{"formula": "O vacancy with 2 added H atoms near the amorphous HfO2/amorphous In2O3 interface", "case": "within non-crystalline In2O3, 0.6 Å from interface no. 1", "xc": "HISS", "remark": "one site in one model; one charge is only metastable; the passivant doesn't stay bonded at the defect; includes a wider rearrangement of the stack; the same calculation in HSE06 missed its lab check", "transition level above valence band of amorphous In2O3 (+4/+3) [eV]": 5.87}